DFT results

| Formula | Space group | System | measured | Theory | Remark | Result |
|---|---|---|---|---|---|---|
| NbO2 (niobium dioxide) | P21/c, no. 14 | electron carriers | - | HSE06 + spin-orbit coupling | - | Seebeck coefficient at 300 K (doping 1e+18 per cm³) -675 μV/K; Seebeck coefficient at 300 K (doping 1e+19 per cm³) -477 μV/K; Seebeck coefficient at 300 K (doping 1e+20 per cm³) -278 μV/K; Seebeck coefficient at 300 K (doping 1e+21 per cm³) -80 μV/K |
| BaMg2Se3 | Immm | - | - | r2SCAN+rVV10 | - | highest phonon frequency 339 cm-1; highest longitudinal phonon frequency at gamma 339 cm-1; mean phonon frequency 151 cm-1; Debye temperature of the mean phonon frequency 289 K; widest phonon gap 0 cm-1; zero point energy 28.1 meV/atom |
| Ruddlesden-Popper barium orthostannate | - | - | - | r2SCAN meta-GGA | - | highest phonon frequency 710 cm-1; highest longitudinal phonon frequency at gamma 664 cm-1; mean phonon frequency 264 cm-1; Debye temperature of the mean phonon frequency 507 K; widest phonon gap 23 cm-1; zero point energy 49.1 meV/atom |
| ZrSi2-type hafnium disilicide | - | at T = 300 K | - | r2SCAN meta-GGA | - | frequency below which heat is carried (50%) 78 cm-1; frequency below which heat is carried (90%) 247 cm-1 |
| ordered Cd0.2Zn0.8Se | R3m, no. 160 | - | - | r2SCAN meta-GGA | signs depend on the cell's orientation | second-harmonic coefficient (d33) 33.7 pm/V; second-harmonic coefficient (d22) -20.1 pm/V; second-harmonic coefficient (d31) -13.5 pm/V |
| K3La(AsO4)2 | P21 | - | - | r2SCAN meta-GGA | - | elastic constant (C11) 73.0 GPa; elastic constant (C12) 25.5 GPa; elastic constant (C13) 30.1 GPa; elastic constant (C22) 91.0 GPa; elastic constant (C23) 34.4 GPa; elastic constant (C33) 114 GPa |
| Sr2ZnBiN | P21/m, no. 11 | - | - | r2SCAN+rVV10 | - | energy above hull 0.0 meV/atom; cohesive energy 3.44 eV/atom; density 6.05 g/cm³; formation energy with spin-orbit coupling -0.841 eV/atom |
| Sc8Te | P-62m | - | - | r2SCAN meta-GGA | - | rms displacement along one axis at 298 K (Sc) 0.093 Å; rms displacement along one axis at 298 K (Te) 0.087 Å |
| CsBi2CuS4 | Cmc21, no. 36 | - | - | r2SCAN+rVV10 | - | rms displacement at 298 K (Cs, a) 0.117 Å; rms displacement at 298 K (Cs, b) 0.122 Å; rms displacement at 298 K (Cs, c) 0.158 Å; rms displacement at 298 K (Bi, a) 0.116 Å; rms displacement at 298 K (Bi, b) 0.131 Å; rms displacement at 298 K (Bi, c) 0.121 Å |
| antipolar orthorhombic zirconia | - | - | ZrO2 (baddeleyite, P21/c): size of the birefringence 0.07 (greatest minus least index); ZrO2 (phase not stated): electronic permittivity 4.8 (from refractive index squared), refractive index 2.148 (at 633 nm, bulk) | HSE06 hybrid DFT | - | electronic permittivity 4.73; refractive index 2.18; birefringence 0.060; reflectance below the gap 0.137; electronic polarisability 4.49 Å³ per formula unit |
| BaPdCr2O8 | P-3, no. 147 | - | - | HSE06 hybrid DFT | - | electronic permittivity 4.51; refractive index 2.12; birefringence 0.183; reflectance below the gap 0.130; electronic polarisability 23.0 Å³ per formula unit |
| Li2ZnSnS4 | Pc, no. 7 | - | - | r2SCAN meta-GGA | - | elastic constant (C11) 81.0 GPa; elastic constant (C12) 24.1 GPa; elastic constant (C13) 24.4 GPa; elastic constant (C22) 72.8 GPa; elastic constant (C23) 32.8 GPa; elastic constant (C33) 62.2 GPa |